## monoclinic Na₂HOCl in P2₁/m
DFT-r2SCAN results
remark: doubtful
harmonic mean of the directional hole effective masses: 2.242 m₀

## rhombohedral KCa₂InCl₆ in R3
DFT (LDA) results
effective mass of electrons: 0.67 m₀